DFT results

| Crystal | System | Method | Electron affinity (EA) [eV] | expt. |
|---|---|---|---|---|
| rocksalt stannous telluride(001) slab | t_film = 12.6 Å | DFT-LDA | 3.92 | SnTe (Fm-3m): electron affinity = 4.2 eV (8e+20 carriers per cm³, from Al-Al2O3-SnTe junction, tunnelling) |